Simulation summary

Calculations on the reaction O-H* + AlMe3 → O-AlMe2* + CH4 (first ligand exchange) on Si(100)-(2×1) with one Si–OH and one Si–H on every dimer (same-side OH ordering along the row) (A_cell = 1.18 nm²) with transition-state theory on r2SCAN+rVV10 (remark: this method missed its lab check on barriers) yield a log10(k/s⁻¹) from the adsorbed state at 100 °C of 6.6, a log10(k/s⁻¹) from the adsorbed state at 200 °C of 8.2, a log10(k/s⁻¹) from the adsorbed state at 300 °C of 9.3 and a log10(k/s⁻¹) from the adsorbed state at 400 °C of 10.0.